PBE run on CrVF6Cl2 (Fm-3m) finished: average DOS within approximately ±0.2 eV of the Fermi level = 1.201 states/eV per atom, DOS spin polarization near E_F = 99.86 %, largest local spin magnetic moment μ_spin = 3.020 Bohr magnetons
GFN1-xTB (tight binding) run on trigonal Ge5C3 (P3m1) (remark: without LO-TO splitting) finished: highest Γ-point phonon frequency = 1016 cm-1